HgMgS4Zn2 [R3m]
functional: DFT-PBEsol
hole conductivity effective mass (directional harmonic mean): 0.449 mₑ
GH: 22.64 GPa
modulus of elasticity (Hill average): 60.98 GPa
elastic stiffness coefficient c11: 97.88 GPa
elastic stiffness coefficient c12: 51.78 GPa

Hf2ZrSe6 [C2/m], sheet, 1 layer
functional: rev-vdW-DF2
hole conductivity effective mass (directional harmonic mean): 0.173 mₑ

ClSbSe [R-3m]
functional: r²SCAN+D4
hole conductivity effective mass (directional harmonic mean): 0.852 mₑ

AsS4Y [P-1]
functional: HLE17
remark: doubtful
hole conductivity effective mass (directional harmonic mean): 2.172 mₑ